Computed values

erbium nickelate (Pnma, #62) by DFT-r2SCAN -> B0 208 GPa
orthorhombic zinc germanium dinitride, Seᵢ by r2SCAN, against HSE06's band edges -> donor ionization energy 1.75 eV, depth ΔE of the deepest defect level from the closer of Ec and Ev 1.50 eV
Ga2Al4O8(O2) (Pnnm), (100) surface by DFT-r2SCAN -> ionization energy 7.37 eV
AgIn2I3 (Pnma), (011) surface by DFT-r2SCAN -> surface energy σ 0.11 J/m²
sodalite-type Al₆Sr₄O₁₂S by PBEsol, at the ground state's structure -> Ce(III) 5d level depth below EC (est.) 0.04 eV
Zr₃Tm₄O₁₂ (P-1, #2) by DFT-r2SCAN -> formation energy per atom -3.92 eV/atom
Ga₅P₃Te₃ (Pmm2, #25) by r2SCAN+rVV10 -> G 37 GPa, elastic modulus 93 GPa
RuTcZr₂ (Fm-3m, #225), (110)-oriented surface by the study of adsorption in BEEF-vdW (on RPBE's structures) -> standard deviation of the hydrogen adsorption energy over the BEEF-vdW ensemble 0.06 eV
hafnium germanate (I4₁/amd, #141), V_O⁰ by DFT-r2SCAN -> ΔM_tot per vacancy 0.00 μB
rutile MgF2 (P42/mnm) by DFT-r2SCAN -> mass density 3.18 g cm⁻³, energy above the lowest-energy combination of other phases -3803 meV atom⁻¹, cohesive energy of the solid 4.99 eV/atom; vs measured: density 3.2 g/cm³, cohesive energy 5.257 eV per atom (298 K)
B2 CuSc (Pm-3m, #221), (211)-oriented surface by DFT-r2SCAN -> surface energy σ 1.52 J/m²
Ti10Ga3Sb3 (P-62m) by DFT-r2SCAN -> magnetic moment 0.00 Bohr magnetons per atom
TiThO₄ (I4₁/a, #88) by r2SCAN+rVV10 -> formation energy per atom -3.79 eV/atom
InPtCa (Pnma, #62), (210)-oriented surface by DFT-r2SCAN (remark: on (210), O next to Ca, H to Pt) -> energy of dissociatively adsorbed H₂O with adjacent fragments, using the r²SCAN functional -1.37 eV
ZnCa₃O (Imma, #74) by r2SCAN+rVV10 -> mass density 3.06 g cm⁻³, energy above the lowest-energy combination of other phases 52 meV atom⁻¹, cohesive energy of the solid 3.59 eV/atom, total density of states (TDOS) at EF 0.55 per eV per atom
Mg2Zr (I4/mmm), (001) surface by RPBE -> DFT-RPBE adsorption energy E_ads of H -0.24 eV
Ag₆CaSi₂ (P4/mmm, #123) by DFT-PBEsol -> volume 17.8 Å³ per atom
rock-salt titanium(IV) carbide (Fm-3m, #225), isolated B impurity by DFT-r2SCAN -> E_sol(B_C) 0.29 eV, heat of solution of boron on the carbon sublattice at the solubility limit 1.45 eV, volume change per B atom substituting for C 2.4 Å3
Co4GaGe3 (R3) by DFT-PBEsol -> G 83 GPa, elastic modulus 217 GPa
GeMoO2 (R-3m) by vdW-DF-cx -> formation energy per atom -1.35 eV/atom
Pb₃GeO₅ (P2₁, #4) by G0W0 with spin-orbit coupling -> calculated bandgap energy 3.59 eV
Pt₅Sr (P6/mmm, #191), (21-31)-oriented surface by DFT-r2SCAN -> surface energy σ 1.65 J/m²
rubidium tetraperoxoniobate (I-42m, #121) by r2SCAN+rVV10 -> magnetic moment 0.00 Bohr magnetons per atom
Ir₂MoTi₃ (P-3m1, #164), (21-32)-oriented surface by DFT-r2SCAN -> surface energy σ 3.00 J/m²
chalcopyrite silver indium disulfide (I-42d, #122), (110)-oriented surface by r2SCAN+rVV10 -> surface energy σ 0.56 J/m²
FeK₂F₅ (Pnma, #62), (001)-oriented surface by the study of adsorption in HSE06 (starting from r2SCAN's structures) -> HSE06 adsorption energy of CO -0.09 eV
CsMgTl11 (C2/m) by r2SCAN+rVV10 -> mass density 10.11 g cm⁻³, energy above the lowest-energy combination of other phases 20 meV atom⁻¹, cohesive energy of the solid 2.23 eV/atom, total density of states (TDOS) at EF 0.41 per eV per atom
copper germanium telluride (Cc, #9) by r2SCAN+rVV10 -> B0 58 GPa
tetragonal strontium magnesium tungstate, (110)-oriented surface by r2SCAN+rVV10 (remark: from the mean of two faces 1.6 eV apart) -> ionization potential (semilocal DFT) 5.71 eV, semi-local DFT electron affinity (EA) 2.26 eV
NbSi (Fm-3m) by DFT-r2SCAN -> mass density 5.92 g cm⁻³, cohesive energy of the solid 5.79 eV/atom, total density of states (TDOS) at EF 0.63 per eV per atom
CaCl2-type calcium dibromide (Pnnm, #58), V_Ca⁰, Ca-rich regime by r2SCAN+rVV10 -> energy of formation 9.45 eV
Y3Ge2 (P4/mbm), (310) surface by BEEF-vdW, on RPBE's structures -> ΔE_ads of O* (DFT, BEEF-vdW) -3.85 eV